Relaxed structures from a DFT study of Co(acac)3 adsorbed on Co/Si-terminated CoSi(100) precovered with 1.3 acac per nm²

They can include metastable forms and reference structures, such as a clean host or a free molecule. Learned potentials proposed many of the starting structures, and made any amorphous part.

A slab (C25Co65H35O10Si64), relaxed in rev-vdW-DF2 with the first 64 atoms held:
199
Lattice="12.4992 0 0 0 12.4992 0 0 0 32.5" pbc="T T F"
Co 0 2.219 6
Co 6.25 2.219 6
Co 3.125 5.344 6
Co 9.374 5.344 6
Co 0 8.469 6
Co 6.25 8.469 6
Co 3.125 11.594 6
Co 9.374 11.594 6
Si 0.983 0 6.055
Si 7.232 0 6.055
Si 4.107 3.125 6.055
Si 10.357 3.125 6.055
Si 0.983 6.25 6.055
Si 7.232 6.25 6.055
Si 4.107 9.374 6.055
Si 10.357 9.374 6.055
Si 4.687 0.58 6.874
Si 10.937 0.58 6.874
Co 2.468 1.562 6.929
Co 8.718 1.562 6.929
Si 1.562 3.704 6.874
Si 7.812 3.704 6.874
Co 5.593 4.687 6.929
Co 11.842 4.687 6.929
Si 4.687 6.829 6.874
Si 10.937 6.829 6.874
Co 2.468 7.812 6.929
Co 8.718 7.812 6.929
Si 1.562 9.954 6.874
Si 7.812 9.954 6.874
Co 5.593 10.937 6.929
Co 11.842 10.937 6.929
Co 4.687 2.468 8.21
Co 10.937 2.468 8.21
Co 1.562 5.593 8.21
Co 7.812 5.593 8.21
Co 4.687 8.718 8.21
Co 10.937 8.718 8.21
Co 1.562 11.842 8.21
Co 7.812 11.842 8.21
Si 0.58 1.562 8.264
Si 6.829 1.562 8.264
Si 3.704 4.687 8.264
Si 9.954 4.687 8.264
Si 0.58 7.812 8.264
Si 6.829 7.812 8.264
Si 3.704 10.937 8.264
Si 9.954 10.937 8.264
Co 5.344 0 9.139
Co 11.594 0 9.139
Si 3.125 0.983 9.084
Si 9.374 0.983 9.084
Co 2.219 3.125 9.139
Co 8.469 3.125 9.139
Si 0 4.107 9.084
Si 6.25 4.107 9.084
Co 5.344 6.25 9.139
Co 11.594 6.25 9.139
Si 3.125 7.232 9.084
Si 9.374 7.232 9.084
Co 2.219 9.374 9.139
Co 8.469 9.374 9.139
Si 0 10.357 9.084
Si 6.25 10.357 9.084
Co 0.017 2.22 10.422
Co 6.264 2.219 10.424
Co 3.13 5.338 10.418
Co 9.379 5.339 10.416
Co 0.013 8.463 10.421
Co 6.26 8.464 10.424
Co 3.157 11.614 10.424
Co 9.402 11.614 10.425
Si 1 0.01 10.488
Si 7.246 0.009 10.493
Si 4.102 3.118 10.509
Si 10.351 3.12 10.504
Si 0.975 6.239 10.493
Si 7.224 6.241 10.492
Si 4.11 9.374 10.492
Si 10.359 9.374 10.485
Si 4.715 0.566 11.302
Si 10.963 0.57 11.298
Si 1.565 3.69 11.32
Si 7.812 3.691 11.318
Co 5.584 4.656 11.316
Co 11.836 4.657 11.313
Si 4.683 6.823 11.287
Si 10.934 6.823 11.285
Co 2.473 7.785 11.305
Co 8.721 7.789 11.304
Si 1.583 9.94 11.29
Si 7.829 9.941 11.297
Co 5.616 10.901 11.303
Co 11.863 10.908 11.289
Co 2.495 1.55 11.397
Co 8.741 1.552 11.396
Co 4.724 2.465 12.631
Co 10.972 2.467 12.62
Co 1.565 5.577 12.596
Co 7.814 5.581 12.591
Co 4.734 8.749 12.614
Co 10.984 8.75 12.599
Co 1.647 11.836 12.565
Co 7.893 11.842 12.573
Si 0.6 1.573 12.777
Si 6.851 1.572 12.79
Si 10.005 10.941 12.847
Si 3.701 4.633 12.867
Si 9.951 4.636 12.856
Si 0.606 7.777 12.858
Si 6.86 7.78 12.868
Si 3.755 10.933 12.875
Co 5.298 6.218 13.364
Co 11.546 6.218 13.364
Si 3.198 7.168 13.43
Si 9.45 7.165 13.422
Co 2.219 9.313 13.405
Co 8.485 9.314 13.413
Si 0.114 10.31 13.409
Si 6.376 10.306 13.441
Co 5.423 12.423 13.382
Co 11.672 12.426 13.38
Co 2.151 3.057 13.539
Co 8.403 3.064 13.534
Si 3.323 0.876 13.615
Si 9.573 0.884 13.613
Si 0.011 4.066 13.57
Si 6.266 4.071 13.575
O 2.797 0.89 15.248
C 1.78 1.861 15.243
H 0.253 0.316 15.265
H 6.491 0.4 15.323
O 9.073 0.925 15.255
C 8.061 1.903 15.255
O 0.029 4.254 15.379
O 6.313 4.293 15.385
C 2.182 3.202 15.64
C 8.472 3.25 15.621
H 9.434 9.356 15.604
C 0.505 1.263 15.796
H 12.145 1.94 15.755
C 1.281 4.261 15.843
C 7.569 4.308 15.831
H 7.862 6.408 15.848
C 6.801 1.321 15.862
H 5.961 2.021 15.895
H 1.62 6.35 15.851
H 1.643 9.226 15.88
H 11.768 9.289 15.884
H 3.196 3.33 16.031
H 9.492 3.389 15.989
H 8.789 10.975 16.062
H 2.249 10.869 16.282
C 9.227 10.041 16.447
C 7.967 5.552 16.542
C 1.667 5.503 16.563
C 1.776 9.961 16.694
H 0.689 0.978 16.847
C 11.742 9.94 16.759
H 7.061 1.004 16.888
H 8.996 5.509 16.92
H 2.672 5.444 16.998
H 8.492 9.578 17.123
C 10.482 10.375 17.213
H 0.925 5.719 17.349
C 0.462 10.335 17.335
H 7.268 5.737 17.374
H 11.108 2.937 17.5
H 2.457 9.549 17.453
O 10.274 11.081 18.256
O 0.585 11.048 18.391
C 11.198 3.021 18.593
O 11.706 0.742 18.842
H 12.236 3.323 18.806
H 10.512 3.795 18.958
C 10.932 1.681 19.233
Co 11.623 11.477 19.509
O 11.554 9.656 19.994
H 12.307 7.145 20.126
C 9.911 1.556 20.187
H 9.315 2.438 20.412
O 10.243 11.764 20.762
O 0.381 12.027 20.806
C 9.626 0.376 20.89
C 12.297 9.142 20.898
C 12.11 7.657 21.081
H 11.063 7.451 21.348
C 0.957 11.218 21.609
H 7.733 12.146 21.562
C 0.724 9.836 21.689
C 8.507 0.351 21.901
H 0.271 7.249 21.854
H 2.765 12.317 21.918
H 8.059 1.34 22.044
H 1.292 9.267 22.422
C 1.967 11.863 22.523
H 8.889 12.475 22.861
H 1.486 0.175 23.088
H 2.408 11.143 23.223
